Computed values

1. TiHfN [Cmmm, no. 65], (100)-oriented surface: the study of adsorption in HSE06+D4 (starting from r2SCAN's structures) H* adsorption energy ΔE_ads (hybrid DFT, HSE06+D4) -1.26 eV, N* adsorption energy ΔE_ads (hybrid DFT, HSE06+D4) -2.38 eV, hydrogen adsorption energy minus nitrogen adsorption energy using HSE06 with the D4 dispersion correction 1.13 eV
2. Ga2CuRu [Fm-3m, no. 225], (110)-oriented surface: the study of adsorption in HSE06+D4 (starting from r2SCAN's structures) H* adsorption energy ΔE_ads (hybrid DFT, HSE06+D4) -0.55 eV, N* adsorption energy ΔE_ads (hybrid DFT, HSE06+D4) 1.08 eV, hydrogen adsorption energy minus nitrogen adsorption energy using HSE06 with the D4 dispersion correction -1.63 eV
3. SnPd2Lu2 [P4/mbm, no. 127], (201)-oriented surface: the study of adsorption in HSE06+D4 (starting from r2SCAN's structures) H* adsorption energy ΔE_ads (hybrid DFT, HSE06+D4) -0.68 eV, N* adsorption energy ΔE_ads (hybrid DFT, HSE06+D4) -0.32 eV, hydrogen adsorption energy minus nitrogen adsorption energy using HSE06 with the D4 dispersion correction -0.36 eV
4. Zr5Ge2Sb2 [Cmce, no. 64], (100)-oriented surface: the study of adsorption in HSE06+D4 (starting from r2SCAN's structures) H* adsorption energy ΔE_ads (hybrid DFT, HSE06+D4) -0.86 eV, ΔE_ads(OH) at the HSE06-D4 level -1.85 eV, E_ads(H) − E_ads(OH) (HSE06+D4) 0.99 eV
5. InCdAgSe3 [Cm, no. 8], (010)-oriented surface: the study of adsorption in HSE06+D4 (starting from r2SCAN+rVV10's structures) (remark: at this coverage) H* adsorption energy ΔE_ads (hybrid DFT, HSE06+D4) 1.25 eV
6. GaNbGe [Cmcm, no. 63], (010)-oriented surface: the study of adsorption in HSE06+D4 (starting from r2SCAN's structures) H* adsorption energy ΔE_ads (hybrid DFT, HSE06+D4) -0.16 eV, N* adsorption energy ΔE_ads (hybrid DFT, HSE06+D4) 0.10 eV, hydrogen adsorption energy minus nitrogen adsorption energy using HSE06 with the D4 dispersion correction -0.26 eV
7. Pd5LaP2 [Immm, no. 71], (103)-oriented surface: the study of adsorption in HSE06+D4 (starting from r2SCAN's structures) H* adsorption energy ΔE_ads (hybrid DFT, HSE06+D4) -0.79 eV, S* adsorption energy ΔE_ads (hybrid DFT, HSE06+D4) -1.39 eV, hydrogen adsorption energy minus sulfur adsorption energy using HSE06 with the D4 dispersion correction 0.59 eV
8. Rb2NaBiSe4 [I-42m], (110) surface, slab: large: the study of adsorption in HSE06+D4 (starting from r2SCAN+rVV10's structures) H* adsorption energy ΔE_ads (hybrid DFT, HSE06+D4) 0.00 eV
9. Nb21S8 [I4/m, no. 87], (110)-oriented surface: the study of adsorption in HSE06+D4 (starting from r2SCAN's structures) H* adsorption energy ΔE_ads (hybrid DFT, HSE06+D4) -1.44 eV
10. Nb14S5 [Pnma, no. 62], (100)-oriented surface: the study of adsorption in HSE06+D4 (starting from r2SCAN's structures) H* adsorption energy ΔE_ads (hybrid DFT, HSE06+D4) -1.28 eV
11. Sn3Bi2Te6 [R-3m, no. 166], (0001)-oriented surface: the study of adsorption in HSE06+D4 (starting from r2SCAN's structures) (remark: at this coverage) H* adsorption energy ΔE_ads (hybrid DFT, HSE06+D4) 1.19 eV
12. Cd3Te2Se [Cc, no. 9], (010)-oriented surface: the study of adsorption in HSE06+D4 (starting from r2SCAN+rVV10's structures) (remark: at this coverage) H* adsorption energy ΔE_ads (hybrid DFT, HSE06+D4) 1.66 eV
13. SbSiTe3 [R-3], (0001) surface: the study of adsorption in HSE06+D4 (starting from r2SCAN+rVV10's structures) (remark: at this coverage) H* adsorption energy ΔE_ads (hybrid DFT, HSE06+D4) 1.20 eV
14. chalcopyrite AlAgS2, (110)-oriented surface: the study of adsorption in HSE06+D4 (starting from r2SCAN's structures) H* adsorption energy ΔE_ads (hybrid DFT, HSE06+D4) 0.86 eV
15. GaHg2AgTe4 [I-42m, no. 121], (001)-oriented surface: the study of adsorption in HSE06+D4 (starting from r2SCAN+rVV10's structures) (remark: at this coverage) H* adsorption energy ΔE_ads (hybrid DFT, HSE06+D4) 1.27 eV
16. TaZr3C4 [Pm-3m, no. 221], (100)-oriented surface: the study of adsorption in HSE06+D4 (starting from r2SCAN's structures) H* adsorption energy ΔE_ads (hybrid DFT, HSE06+D4) -0.52 eV
17. Al4Mo2Zr [I4/mmm, no. 139], (101)-oriented surface: the study of adsorption in HSE06+D4 (starting from r2SCAN's structures) H* adsorption energy ΔE_ads (hybrid DFT, HSE06+D4) -0.66 eV, S* adsorption energy ΔE_ads (hybrid DFT, HSE06+D4) -2.36 eV, hydrogen adsorption energy minus sulfur adsorption energy using HSE06 with the D4 dispersion correction 1.70 eV
18. Ti4ScN6 [C2/m, no. 12], (10-1)-oriented surface: the study of adsorption in HSE06+D4 (starting from r2SCAN's structures) H* adsorption energy ΔE_ads (hybrid DFT, HSE06+D4) -0.53 eV, Cl* adsorption energy ΔE_ads (hybrid DFT, HSE06+D4) -1.57 eV, hydrogen adsorption energy minus chlorine adsorption energy using HSE06 with the D4 dispersion correction 1.04 eV
19. Sn2CuSb3 [Cc, no. 9], (11-1)-oriented surface: the study of adsorption in HSE06+D4 (starting from r2SCAN's structures) (remark: at this coverage) H* adsorption energy ΔE_ads (hybrid DFT, HSE06+D4) 0.03 eV
20. CdCaO2 [R-3m, no. 166], (10-14)-oriented surface: the study of adsorption in HSE06+D4 (starting from r2SCAN's structures) (remark: at this coverage) H* adsorption energy ΔE_ads (hybrid DFT, HSE06+D4) 0.46 eV
21. Mo5As4 [I4/m, no. 87], (001)-oriented surface: the study of adsorption in HSE06+D4 (starting from r2SCAN's structures) H* adsorption energy ΔE_ads (hybrid DFT, HSE06+D4) -1.00 eV
22. orthorhombic perovskite ZrCaO3, (001)-oriented surface: the study of adsorption in HSE06+D4 (starting from r2SCAN's structures) H* adsorption energy ΔE_ads (hybrid DFT, HSE06+D4) 1.00 eV
23. CsSnSe3 [P-1], (010) surface, slab: large: the study of adsorption in HSE06+D4 (starting from r2SCAN+rVV10's structures) H* adsorption energy ΔE_ads (hybrid DFT, HSE06+D4) 0.52 eV
24. RuNbSb half-Heusler, (110)-oriented surface: the study of adsorption in HSE06+D4 (starting from r2SCAN+rVV10's structures) (remark: at this coverage) H* adsorption energy ΔE_ads (hybrid DFT, HSE06+D4) -0.76 eV